| crystal | symmetry | theory | result |
|---|---|---|---|
| Ag5SeF2 | Cm | r²SCAN | states at the Fermi level per eV per atom of its element (Ag 4d) 0.047; states at the Fermi level per eV per atom of its element (Se 4p) 0.45; states at the Fermi level per eV per atom of its element (F 2p) 0.056 |
| NbTi4Hf | P2_1/m, no. 11 | r²SCAN | states at the Fermi level per eV per atom of its element (Hf 5d) 1.02; states at the Fermi level per eV per atom of its element (Ti 3d) 1.07; states at the Fermi level per eV per atom of its element (Nb 4d) 0.93 |
| Ir3W | Pmmn, no. 59 | r²SCAN | states at the Fermi level per eV per atom of its element (W 5d) 0.27; states at the Fermi level per eV per atom of its element (Ir 5d) 0.56 |
| Rh5Ir4 | I4/mmm | r²SCAN | states at the Fermi level per eV per atom of its element (Rh 4d) 0.88; states at the Fermi level per eV per atom of its element (Ir 5d) 0.92 |